[r²SCAN+U] rhodonite (MnSiO3) [P-1]: minimum silicon–oxygen bond distance d_min = 1.60 Å, minimum manganese–oxygen bond distance d_min = 2.01 Å
[r²SCAN+rVV10] C4H4BrCsN2O3 [P21/c], (111) surface, ending in H over OHBr: outward relaxation of surface H atoms relative to the slab center = 0.11 Å
[r²SCAN with HSE06 band edges] Cd2BeO3 [Cmc21], O self-interstitial, in the growth that favours it most: formation energy in the +2 charge state with the Fermi level at the valence band maximum = 2.39 eV, formation energy in the +1 charge state with the Fermi level at the valence band maximum = 1.85 eV, formation energy in the 0 charge state with the Fermi level at the valence band maximum = 2.63 eV, formation energy in the -1 charge state with the Fermi level at the valence band maximum = 5.35 eV, formation energy in the -2 charge state with the Fermi level at the valence band maximum = 7.66 eV
[RPA+ on r²SCAN's orbitals] AlAs, Br migration by the interstitial mechanism, zinc-blende, charge +1 (remark: not checked against measurements): three-dimensional diffusion barrier = 1.22 eV
[r²SCAN+rVV10] (110)-oriented CdAs2 surface [I4122], outermost layer a half layer of Cd, subsurface 2 As, from the bulk band edges: E_vac − E_VBM = 4.4 eV
[DFT (r2SCAN)] (111)-oriented Zr3Al2O surface [P4132], outermost layer 3 Zr, subsurface 3 Al: vacuum work function = 3.6 eV
[r²SCAN+rVV10 with HSE06 band edges] KLaTe2 [R-3m], K antisite on the La site (remark: further charges may be stable): unpaired-spin count for q = -1 = 1, unpaired-spin count for q = -2 = 0.00
[hybrid DFT (HSE06)] (110)-oriented half-Heusler YPdBi surface, outermost layer YPdBi, subsurface YPdBi, from the bulk band edges: electron affinity χ = 3.2 eV
[r²SCAN+rVV10] (110)-oriented Pr2USe5 surface [Pnma], outermost layer Se, subsurface Se, Se, Se and 2 Pr, from the bulk band edges (remark: 4f levels left out): electron affinity χ = 4.6 eV
[hybrid DFT (HSE06)] CaAcAgTe3 [P21/m], Er dopant on a Ca site (remark: 4f levels left out): donor level (+/0) above Ev = 1.45 eV, donor level (+/0) below Ec = 0.03 eV
[DFT (r2SCAN)] (100)-oriented A15 Nb3Pt surface [Pm-3n], outermost layer a half layer of Nb, subsurface Nb2Pt: surface energy γ = 2.5 J/m²
[r²SCAN with HSE06 band edges] PrInO3 [Pnma], Sn on In's site, in the growth that favours it most (remark: further charges may be stable): formation energy for EF in the middle of the band gap = -0.67 eV